First-principles data

[ωB97M-V/SMD//B3LYP-D4] Si-Si bond cleavage in SiF3-SiH3 (a cluster model of silicon) by NH2O⁻ in aqueous solution, explicit solvation by 3 further H2O, 1 mol dm⁻³ etchant, by an associative mechanism (remark: this method missed its lab check; no saddle was found, so a constrained structure stands in for it): ΔE‡_el (separated reactants → TS1, Si-N bond formation) = -9.8 kJ/mol
[optB86b-vdW on r²SCAN geometries] W2C [P-31m, no. 162], Au_W, element-rich limits at μ_i = μ_i(pure element) or where a vacancy formation energy reaches zero, other compounds neglected (remark: not checked against measurements): Au impurity formation energy in the W-rich limit, referenced to bulk Au = 2.62 eV, Au impurity formation energy in the C-rich limit, referenced to bulk Au = 2.55 eV
[r²SCAN with HSE06 band edges] luzonite Ga0.75Al0.25As, Fe_i, chemically ordered alloy (remark: a lower state may be missing; a further charge may be stable; a charge may not be stable): most positive thermodynamically stable charge state = 2 e
[rev-vdW-DF2] 4H-SiC(0001), with one OH on each top Si atom, ordered monolayer of the aminosilane C10H12F5NSi (O-H* + R-SiMe2(NMe2) → O-SiMe2R* + HNMe2, R = pentafluorophenyl), 2.04 molecules per nm², 1 per cell (remark: not checked against measurements; on the hexagonally stacked one of this polytype's two terraces): energy change per molecule on reaction of the gas with the uncoated surface (negative if energy is released) = -0.22 eV, ΔE_rxn per unit area (vs uncoated surface + gas, negative if exothermic) = -0.5 eV/nm²